Calculated properties

adsorbed Cu monomer at a type-B step (triangular microfacet) on Co(0001) | transition-state theory on RPBE (remark: the same calculation in r2SCAN+rVV10 missed its lab check on barriers; a lower route may have been missed; the prefactor is assumed, and may be tenfold off) | rate constant k(25 °C) per path for descent of the step by the exchange mechanism: 63000 s⁻¹ | rate constant k(100 °C) per path for descent of the step by the exchange mechanism: 1.9e+06 s⁻¹ | rate constant k(250 °C) per path for descent of the step by the exchange mechanism: 9.7e+07 s⁻¹ | rate constant k(400 °C) per path for descent of the step by the exchange mechanism: 8.4e+08 s⁻¹
adsorbed Mo monomer at a type-B step (triangular microfacet) on Cu(111) | transition-state theory on r2SCAN+rVV10 (remark: this method missed its lab check on barriers; the adatom is metastable, as it's lower once it enters or rearranges the surface; the prefactor is assumed, and may be tenfold off) | rate constant k(25 °C) per path for descent of the step by the exchange mechanism: 1.2e+09 s⁻¹ | rate constant k(100 °C) per path for descent of the step by the exchange mechanism: 4.5e+09 s⁻¹ | rate constant k(250 °C) per path for descent of the step by the exchange mechanism: 2e+10 s⁻¹
single Mo adatom at a square-microfacet (A-type) step on the Ir(111) surface | transition-state theory on r2SCAN+rVV10 (remark: this method missed its lab check on barriers; the prefactor is assumed, and may be tenfold off) | rate constant k(25 °C) per path for descent of the step by the exchange mechanism: 350 s⁻¹ | rate constant k(100 °C) per path for descent of the step by the exchange mechanism: 36000 s⁻¹ | rate constant k(250 °C) per path for descent of the step by the exchange mechanism: 7.2e+06 s⁻¹ | rate constant k(400 °C) per path for descent of the step by the exchange mechanism: 1.4e+08 s⁻¹
Ru adatom on Ru(0001) at a B step with a triangular microfacet and Si at every third edge site | transition-state theory on RPBE with PBEsol's prefactor (remark: the same calculation in r2SCAN+rVV10 missed its lab check on barriers; functionals disagree on its spin; the added element's arrangement is assumed; the prefactor is assumed, and may be tenfold off) | rate constant k(25 °C) per path for descent of the step by the exchange mechanism: 1e+08 s⁻¹ | rate constant k(100 °C) per path for descent of the step by the exchange mechanism: 8.2e+08 s⁻¹ | rate constant k(250 °C) per path for descent of the step by the exchange mechanism: 9e+09 s⁻¹ | rate constant k(400 °C) per path for descent of the step by the exchange mechanism: 3.4e+10 s⁻¹
single W adatom at a square-microfacet (A-type) step on the Pt(111) surface | transition-state theory on PBEsol (remark: the same calculation in r2SCAN+rVV10 missed its lab check on barriers; the adatom is metastable, as it's lower once it enters or rearranges the surface; the prefactor is assumed, and may be tenfold off; only a scale, as the barrier is under 3 kT) | rate constant k(25 °C) per path for descent of the step by the exchange mechanism: 2.2e+11 s⁻¹ | rate constant k(100 °C) per path for descent of the step by the exchange mechanism: 4e+11 s⁻¹ | rate constant k(250 °C) per path for descent of the step by the exchange mechanism: 7.8e+11 s⁻¹ | rate constant k(400 °C) per path for descent of the step by the exchange mechanism: 1.1e+12 s⁻¹
a single Rh adatom at a B step (with a triangular microfacet), with Mg in every second site of its edge, of Rh(111) | transition-state theory on PBEsol (remark: the same calculation in r2SCAN+rVV10 missed its lab check on barriers; the adatom is metastable, as it's lower once it enters or rearranges the surface; the added element's arrangement is assumed; the prefactor is assumed, and may be tenfold off) | rate constant k(25 °C) per path for descent of the step by the exchange mechanism: 360000 s⁻¹ | rate constant k(100 °C) per path for descent of the step by the exchange mechanism: 8.2e+06 s⁻¹ | rate constant k(250 °C) per path for descent of the step by the exchange mechanism: 2.9e+08 s⁻¹ | rate constant k(400 °C) per path for descent of the step by the exchange mechanism: 2.1e+09 s⁻¹
lone molybdenum adatom at a close-packed step on Mo(110) whose edge has tin in every second site | transition-state theory on r2SCAN+rVV10 (remark: this method missed its lab check on barriers; the adatom is metastable, as it's lower once it enters or rearranges the surface; the slab's magnetism may be an artefact; the added element's arrangement is assumed; the prefactor is assumed, and may be tenfold off) | rate constant k(25 °C) per path for descent of the step by the exchange mechanism: 2.5 s⁻¹ | rate constant k(100 °C) per path for descent of the step by the exchange mechanism: 620 s⁻¹ | rate constant k(250 °C) per path for descent of the step by the exchange mechanism: 330000 s⁻¹ | rate constant k(400 °C) per path for descent of the step by the exchange mechanism: 1.1e+07 s⁻¹
a single Os adatom at an A step (with a square microfacet) of Os(0001) | transition-state theory on PBEsol with r2SCAN+rVV10's prefactor (remark: the same calculation in r2SCAN+rVV10 missed its lab check on barriers; the prefactor is assumed, and may be tenfold off) | rate constant k(25 °C) per path for descent of the step by the exchange mechanism: 8.8e-06 s⁻¹ | rate constant k(100 °C) per path for descent of the step by the exchange mechanism: 0.031 s⁻¹ | rate constant k(250 °C) per path for descent of the step by the exchange mechanism: 340 s⁻¹ | rate constant k(400 °C) per path for descent of the step by the exchange mechanism: 60000 s⁻¹
a single Al adatom at a B step (with a triangular microfacet), with In in every second site of its edge, of Al(111) | transition-state theory on PBEsol with r2SCAN+rVV10's prefactor (remark: the same calculation in r2SCAN+rVV10 missed its lab check on barriers; the adatom is metastable, as it's lower once it enters or rearranges the surface; the added element's arrangement is assumed; the prefactor is assumed, and may be tenfold off; only a scale, as the barrier is under 3 kT) | rate constant k(250 °C) per path for descent of the step by the exchange mechanism: 2.7e+11 s⁻¹ | rate constant k(400 °C) per path for descent of the step by the exchange mechanism: 4.6e+11 s⁻¹
single Ir adatom at a close-packed step of W(110) | transition-state theory on r2SCAN+rVV10 (remark: this method missed its lab check on barriers; the program warned about an electronic state; the slab's magnetism may be an artefact; the prefactor is assumed, and may be tenfold off) | rate constant k(25 °C) per path for descent of the step by the exchange mechanism: 4.4e-14 s⁻¹ | rate constant k(100 °C) per path for descent of the step by the exchange mechanism: 5.4e-09 s⁻¹ | rate constant k(250 °C) per path for descent of the step by the exchange mechanism: 0.0034 s⁻¹ | rate constant k(400 °C) per path for descent of the step by the exchange mechanism: 5.6 s⁻¹
isolated nickel adatom at a B step on Ni(111) | transition-state theory on RPBE (remark: the same calculation in r2SCAN+rVV10 missed its lab check on barriers; the prefactor is assumed, and may be tenfold off) | rate constant k(25 °C) per path for descent of the step by the exchange mechanism: 6.5e+07 s⁻¹ | rate constant k(100 °C) per path for descent of the step by the exchange mechanism: 5.3e+08 s⁻¹ | rate constant k(250 °C) per path for descent of the step by the exchange mechanism: 5.9e+09 s⁻¹ | rate constant k(400 °C) per path for descent of the step by the exchange mechanism: 2.2e+10 s⁻¹